r²SCAN+rVV10 run on bare TiN(100), reaction [C2H6N]* + WCl5 → Cl* + [C2H6N]WCl4* at a full inhibitor layer of bis(dimethylamino)dimethylsilane (bound by SiMe2(NMe2)2 → SiC4H12N* + C2H6N*; 1.1 per nm²), 1.78 nm² cell (remark: not checked against measurements; other bonds change too) finished: reaction energy (from the separated reactants to the separated products) = -1.46 eV
HSE06-D3(BJ)//r²SCAN+rVV10 run on amorphous HfO2 surface with an OH density of 6.7 nm⁻², reaction [C5H7O2]* + HfCpCl3 → Cl* + [C5H7O2]Hf(C5H5)Cl2* (HfCpCl3 = trichloro(cyclopentadienyl)hafnium) at a full inhibitor layer of acetylacetone (enol) (bound by Hacac + OH* → C5H7O2* + H2O; 3.3 per nm²), less one molecule per cell,, slab cell with a surface area of 1.19 nm² (remark: not checked against measurements; in the adsorbed product the ligand only bridges to the surface; one patch of a glass that a learned potential made) finished: reaction energy (from the separated reactants to the adsorbed products) = -0.59 eV